Task: estimate the r²SCAN+rVV10 result for m-HfO2 (P21/c) (in-plane lattice fixed to the polar phase's (111) plane at -2% biaxial strain, most stable orientation of this phase) (remark: the monoclinic phase is strongly distorted).
Answer: ρ 10.237 g/cc and effective polar optical phonon frequency 317 1/cm

Q: What does r²SCAN+rVV10//rev-vdW-DF2 give for C6H6 adsorbed on the Mo(111) surface (remark: the same calculation in rev-vdW-DF2 missed its lab check on binding energies)?
A: The harmonic Gibbs free energy of adsorption at 10 Pa and 200 °C is -1.13 eV, the harmonic Gibbs free energy of adsorption at 10 Pa and 300 °C is -0.88 eV and the harmonic Gibbs free energy of adsorption at 10 Pa and 400 °C is -0.63 eV.

Task: estimate the PBEsol on HSE06 geometries result for a Co-for-Ga substitution (Co_Ga) in monoclinic ZnGaInO4 (P2/m) (Ga and Zn ordered in rows, charge +1, spin 3/2, about Cs symmetry, nucleus: O with 1 Co at 1.86 Å, 2 Zn at 2.01 Å and 1 Ga at 2.16 Å, 1.86 Å from the atom with the most spin) (remark: the ground state is unsure; the sign means little, as η is near 1).
Answer: ¹⁷O nuclear quadrupole coupling e²Qq/h -3.82 MHz

Q: What does HSE06//r²SCAN+rVV10 give for initially bare β-Si3N4(10-10), after replacing 2 N by 3 O at 3.0 places per nm² (1.32 nm² cell) (remark: a rebuilt layer, which a real surface needn't reach; this coverage is unstable against its neighbours, or a lower structure was missed)?
A: The valence band maximum of the slab's upper half relative to vacuum is -7.67 eV and the lowest unoccupied state in the upper half of the slab, referenced to the vacuum level is -2.84 eV.

Task: estimate the ωB97M-V//ωB97X-D3(BJ) result for the gas-phase dissociation SiH3(hmds) → SiH2(hmds) + H (hmds: bis(trimethylsilyl)amido) (remark: not checked against measurements).
Answer: bond dissociation energy D_0 3.89 eV

Task: estimate the HSE06 ΔSCF on r²SCAN+rVV10 geometries result for a C atom (in C3H9Si; bonded to 3 H and Si; one of 3 alike) of the adsorbed product of the step O-H* + SiMe3(NMe2) → O-SiMe3* + HNMe2 on Ge(100)-(2×1) with one OH and one H coadsorbed on each dimer in a non-alternating arrangement along the row (coverage 0.78 × 10¹⁴ cm⁻²) (remark: not checked against measurements; the product may have lower forms).
Answer: XPS chemical shift of C 1s with respect to C bonded to 3 H and one Si in gaseous (dimethylamino)trimethylsilane -1.17 eV

Q: What does PBEsol give for polar orthorhombic Hf0.25Zr0.75O2 (S.G. 29, Pca21), 6.25% O site vacancies, uncompensated (fully relaxed, one Zr24Hf8O60 special quasirandom structure (SQS), single-domain, x_1 along the long axis and x_3 along P, with P referenced to fluorite) (remark: not checked against measurements)?
A: The piezoelectric tensor component e33 is -2.06 C/m2, the piezoelectric tensor component e31 is -1.25 C/m2, the piezoelectric tensor component e32 is -1.63 C/m2, the piezoelectric tensor component e15 is -0.22 C/m2 and the piezoelectric tensor component e24 is 0.68 C/m2.

Q: What does LDA give for wurtzite AlN with Ca on 8.33% of the cation sites and Zr on 8.33% of the cation sites ((0001) film at -3% biaxial strain, one quasi-random Al40Ca4Zr4N48 cell) (remark: not checked against measurements)?
A: The static dielectric constant perpendicular to c at fixed strain is 9.20 and the static relative permittivity εr along c at constant strain is 11.06.

Task: estimate the LDA result for Ca-doped antipolar orthorhombic Pbca ZrO2 with 3.12% Ca on the cation sites and 1.56% charge-compensating O vacancies on the O sites (Zr31CaO63 SQS supercell, one configuration, matched to the polar phase's (001) plane at +2% biaxial strain, own lowest-energy orientation) (remark: not checked against measurements).
Answer: calculated energy gap (counting any defect levels) 3.64 eV

Task: estimate the ωB97M-V//ωB97X-D3(BJ) result for gaseous InHEt (name: ethylhydridoindium).
Answer: In 5p character of the excess-electron orbital in the relaxed anion 43 %, In 5s character of the excess-electron orbital in the relaxed anion 28 %, C 2p character of the excess-electron orbital in the relaxed anion 14 %, H 1s character of the excess-electron orbital in the relaxed anion 10 %, fraction of the relaxed anion's excess-electron orbital outside the occupied free-atom shells 4 % and r_rms of the extra electron's orbital in the relaxed anion 2.2 Å

Q: What does HSE06 give for an O atom (bonded to 1 Si at 1.62 Å and 2 Hf at 2.18 to 2.31 Å; 0.1 Å into the amorphous SiO2 from the SiO2/HfO2 interface nearest the channel's lower face) in a stack of HfO2/SiO2 on Si(001) (model 2) (remark: one small model of the interface)?
A: The ground-state intrinsic atomic orbital (IAO) charge on the oxygen atom is -0.88 e.

Q: What does PBEsol on HSE06 geometries give for a Ni-for-Ga substitution (Ni_Ga) in GaN (charge 0, spin 3/2, about C3v symmetry, nucleus: Ni with 4 N at 1.94 to 1.95 Å, part of the defect and with the most spin) (remark: transition-metal guests' couplings missed their lab check; much of the isotropic part may be the PAW potential's error; the orbital term is left out, and may be large)?
A: The A_iso(⁶¹Ni) is 37.7 MHz.